Simulation summary

Compound, Symmetry, Case, Functional, Result
ZrWN2, P-6, -, PBE, formation energy -1.0 eV per atom
YSc₂N₃, Pmmm, -, PBE, bulk elastic modulus 181 GPa
YIn₂GaN₄(010) surface, Cm, 8.9 Å film, HSE06@PBE, calculated E_g 1.6 eV
Cd3Zn3Se3Te2S, Cm, -, PET-OMat-S (machine-learned potential), bulk elastic modulus 46 GPa